Simulation summary

| compound | symmetry | system | method | remark | result |
|---|---|---|---|---|---|
| baddeleyite-type hafnium oxide | - | substitutional yttrium on the hafnium site paired with substitutional lutetium on the hafnium site (YHf–LuHf), charge -1, spin 1/2, about C1 symmetry, nucleus: O with 2 Hf at 2.00 to 2.09 Å and 1 Lu at 2.16 Å, 2.78 Å from the atom with the most spin | HSE | this charge is never the stable one | ¹⁷O isotropic hyperfine coupling constant -7.41 MHz; axial component of the ¹⁷O hyperfine tensor, (A∥ − A_iso)/2 -6.07 MHz; ¹⁷O nuclear quadrupole coupling e²Qq/h 1.13 MHz; quadrupole asymmetry parameter 0.28; local spin population from Voronoi analysis 0.034 electrons; s contribution to the site's PAW-sphere spin magnetisation 0.001 electrons |
| wurtzite zinc oxide | - | substitutional sulfur on the oxygen site paired with substitutional nitrogen on the oxygen site (SO–NO), charge 0, spin 1/2, about Cs symmetry, nucleus: O with 4 Zn at 1.97 to 1.99 Å, 3.13 Å from the atom with the most spin, mean of 2 alike | PBEsol on HSE06 geometries | - | ¹⁷O isotropic hyperfine coupling constant -7.71 MHz; axial component of the ¹⁷O hyperfine tensor, (A∥ − A_iso)/2 -5.52 MHz; ¹⁷O nuclear quadrupole coupling e²Qq/h -0.23 MHz; local spin population from Voronoi analysis 0.033 electrons |
| MgO | Fm-3m | Na on Mg's site next to Ti on Mg's site, charge -1, spin 1, about C2v symmetry, nucleus: O with 4 Mg at 2.01 to 2.10 Å, 1 Ti at 2.13 Å and 1 Na at 2.23 Å, 2.13 Å from the atom with the most spin, mean of 2 alike | r²SCAN on HSE06 geometries | in a test radical the isotropic part was over 25% off the all-electron value | ¹⁷O isotropic hyperfine coupling constant -0.30 MHz; axial component of the ¹⁷O hyperfine tensor, (A∥ − A_iso)/2 -2.18 MHz |
| hafnon (hafnium silicate) | - | substitutional tin on the hafnium site (SnHf), charge -1, spin 1/2, about D2d symmetry, nucleus: O with 1 Si at 1.61 Å, 1 Hf at 2.17 Å and 1 Sn at 2.20 Å, 2.2 Å from the atom with the most spin, mean of 4 alike | PBEsol on HSE06 geometries | this charge is never the stable one | ¹⁷O isotropic hyperfine coupling constant -95.3 MHz; axial component of the ¹⁷O hyperfine tensor, (A∥ − A_iso)/2 -9.82 MHz; ¹⁷O nuclear quadrupole coupling e²Qq/h 3.07 MHz; local spin population from Voronoi analysis 0.073 electrons |
| corundum (alumina) | - | interstitial oxygen paired with substitutional chlorine on the oxygen site (O_i–Cl_O), charge 0, spin 1/2, about C1 symmetry, nucleus: O with 4 Al at 1.82 to 2.02 Å, 3.95 Å from the atom with the most spin | HSE | this charge is never the stable one | ¹⁷O isotropic hyperfine coupling constant -27.0 MHz; axial component of the ¹⁷O hyperfine tensor, (A∥ − A_iso)/2 -6.32 MHz; ¹⁷O nuclear quadrupole coupling e²Qq/h 2.22 MHz; quadrupole asymmetry parameter 0.29; local spin population from Voronoi analysis 0.035 electrons; s contribution to the site's PAW-sphere spin magnetisation 0.003 electrons |
| anatase titanium dioxide | - | substitutional cobalt on the titanium site (CoTi), charge +2, spin 3/2, about C1 symmetry, nucleus: O with 3 Ti at 1.91 to 2.00 Å, 4.19 Å from the atom with the most spin | r²SCAN on HSE06 geometries | a lower, rearranged state exists; in a test radical the isotropic part was over 25% off the all-electron value | ¹⁷O isotropic hyperfine coupling constant -2.50 MHz; axial component of the ¹⁷O hyperfine tensor, (A∥ − A_iso)/2 -1.96 MHz |
| β-gallium oxide | - | oxygen vacancy paired with substitutional beryllium on the gallium site (VO–BeGa), charge 0, spin 1/2, on the Ga site with 4 O at a mean 1.84 Å and the O site with 3 Ga at a mean 1.91 Å, about Cs symmetry, nucleus: O with 4 Ga at 1.87 to 2.11 Å, 2.01 Å from the atom with the most spin, mean of 2 alike | PBEsol on HSE06 geometries | this charge is never the stable one | ¹⁷O isotropic hyperfine coupling constant -50.4 MHz; axial component of the ¹⁷O hyperfine tensor, (A∥ − A_iso)/2 -3.84 MHz; ¹⁷O nuclear quadrupole coupling e²Qq/h -2.03 MHz; local spin population from Voronoi analysis 0.037 electrons |
| cubic yttrium oxide | - | substitutional cobalt on the yttrium site (CoY), charge +2, spin 3, on the Y site with 6 O at a mean 2.28 Å, about C1 symmetry, nucleus: O with 1 Co at 1.85 Å and 3 Y at 2.47 to 2.59 Å, 1.85 Å from the atom with the most spin | PBEsol on HSE06 geometries | a lower, rearranged state exists | ¹⁷O isotropic hyperfine coupling constant -9.46 MHz; axial component of the ¹⁷O hyperfine tensor, (A∥ − A_iso)/2 -1.18 MHz; ¹⁷O nuclear quadrupole coupling e²Qq/h -2.28 MHz; local spin population from Voronoi analysis 0.472 electrons |